First-principles data

| Formula | Space group | Case | Method | Remark | Result | experiment |
|---|---|---|---|---|---|---|
| ordered CdSe0.25Te0.75 | Amm2 | - | DFT-LDA | - | mean electron effective mass 0.04 electron masses | - |
| Ga3AlP2As2 | Pm | - | PET-OMat-S (machine-learned potential) | - | volume 22.2 Å³ per atom | - |
| WSiGe | Amm2 | - | DFT-LDA | - | density of states within about 0.4 eV of the Fermi level 0.380 states/eV per atom | - |
| Ag2CuAl2 | R-3m | - | DFT (PBEsol) | - | density of states within about 0.2 eV of the Fermi level 0.303 states/eV per atom | - |
| SrCa5O6 | C2/m | sodium incorporated on the calcium sublattice (NaCa) (site 1 of 3), site fraction 1/15 | DFT (PBEsol) | doubtful | net spin moment of the cell 0.453 μB; largest spin moment on one atom 0.078 μB | - |
| Ga3Al5As6Sb2 | R3m | - | BEEF-vdW | - | bulk modulus 56 GPa | - |
| Sc2S2Se(100) surface | Immm | slab thickness = 11.1 Å | HSE12s | - | electron affinity 3.57 eV | - |
| Sr2Ag4GaSn3 | C222 | indium incorporated on the tin sublattice (InSn) (4-fold site), site fraction 1/9 | rev-vdW-DF2 | - | density of states within about 0.4 eV of the Fermi level 0.454 states/eV per atom | - |
| YPtAg2 | I4/mmm | - | DFT (PBEsol) | - | bulk modulus 122 GPa | - |
| indium antimonide (InSb) | - | - | r2SCANh | - | theoretical widest gap near the Fermi level 0.470 eV; theoretical gap between filled and empty levels 0.470 eV | band gap = 0.17 eV (zincblende, 300 K) |
| triclinic niobium trisulfide | - | germanium incorporated on the sulfur sublattice (GeS) (site 4 of 6), site fraction 1/24 | r2SCAN+SOC | doubtful: it includes the strain energy of another functional's geometry | substitution energy 2.59 eV | - |
| Ba4GeTeBr2 | P2/m | - | SG4 | - | formation energy -1.48 eV per atom | - |
| Fe13Ge3 | Pm-3m | palladium incorporated on the iron sublattice (PdFe) (site 4 of 4), x_Pd = 7.69% | DFT (PBEsol) | - | density of states within about 0.4 eV of the Fermi level 0.810 states/eV per atom; spin polarisation near the Fermi level -8.63 %; net spin moment of the cell 24.45 μB; largest spin moment on one atom 2.538 μB | - |
| ordered TiMo0.5W0.5Ge2Si2 | C222 | - | HISS | - | density of states within about 0.4 eV of the Fermi level 0.194 states/eV per atom | - |
| IrGaAl4 | I41/amd | - | DFT (PBEsol) | without LO-TO splitting | highest zone-center phonon frequency 368 cm⁻¹ | - |
| ScAgTe2 | P-3m1 | - | DFT-LDA | - | theoretical gap between filled and empty levels 0.122 eV | - |
| ordered HgSn0.5Ge0.5As0.5P1.5 | P1 | - | AM05 | doubtful: it includes the strain energy of another functional's geometry | energy of mixing from Hg2SnGeAs4 and Hg2SnGeP4 in the I-4 structure 1.143 meV/atom | - |
| NbPt8 | I4/mmm | - | DFT (r2SCAN) | - | volume 15.4 Å³ per atom | - |
| TaRuCoZn(110) surface | F-43m | slab thickness = 16.9 Å | BLYP | - | theoretical band gap 0.00 eV | - |
| Sn2Si5 | C2/m | - | hybrid DFT (HSE06) | - | volume 23.8 Å³ per atom | - |
| FeCoPd4(101) surface | P4/mmm | slab thickness = 10.5 Å | DFT (PBEsol) | - | work function 4.66 eV | - |
| Sr2Cu3O5 | Cmmm | carbon incorporated on the oxygen sublattice (CO) (site 1 of 3), x_C = 20% | hybrid DFT (HSE06) | - | density of states within about 0.4 eV of the Fermi level 0.212 states/eV per atom | - |
| Hf3Sc3Rh4In6 | Amm2 | - | DFT (PBEsol) | - | density of states within about 0.4 eV of the Fermi level 0.557 states/eV per atom | - |
| Na2GaI3 | C2/m | tellurium incorporated on the iodine sublattice (TeI) (site 1 of 2), site fraction 1/15 | DFT (PBEsol) | - | net spin moment of the cell 1 μB; largest spin moment on one atom 0.169 μB | - |
| KLi6BiO6 | R-3m | tin incorporated on the bismuth sublattice (SnBi), site fraction 1/4 | AM05 | doubtful | theoretical widest gap near the Fermi level 2.106 eV | - |
| La2HfO5 | C2/c | chlorine incorporated on the oxygen sublattice (ClO) (site 1 of 3), x_Cl = 2.5% | DFT (PBEsol) | - | net spin moment of the cell 1 μB; largest spin moment on one atom 0.054 μB | - |
| Fe2TlSnO6 | R3 | silicon incorporated on the tin sublattice (SiSn), site fraction 1/4 | MGGAC | doubtful: the cells may differ in a second way, such as a distortion that only some of them made, so their differences needn't come from the stated change | density of states within about 0.4 eV of the Fermi level 0.362 states/eV per atom; spin polarisation near the Fermi level -29.79 %; net spin moment of the cell 1.656 μB | - |
| Co3Si(100) surface | I4/mmm | slab thickness = 3.5 Å | PBEsol+SOC | - | work function 4.79 eV | - |
| ordered SnS1.5Se0.25Te0.25 | R3m | neutral sulfur-site vacancy (VS) (site 2 of 2), calculated in a cell of 24 atoms | DFT (r2SCAN) | - | mean outward shift of the defect site's first shell of neighbours 0.080 Å; largest shift of a host atom 0.570 Å | - |
| Sc3Si5 | P1 | neutral hydrogen interstitial (H_i), calculated in a cell of 32 atoms | DFT (r2SCAN) | - | density of states within about 0.4 eV of the Fermi level 0.272 states/eV per atom | - |
| Hf2ZrNi4Sb4 | I-42m | neutral Sb-on-Hf antisite, 33-atom cell, from the pure elements | hybrid DFT (HSE06) | doubtful: it includes the strain energy of another functional's geometry | formation energy 3.45 eV | - |
| ordered Cd0.2Hg0.4Zn0.4Se | I-4m2 | - | Stillinger-Weber (force field) | - | bulk modulus 57 GPa | - |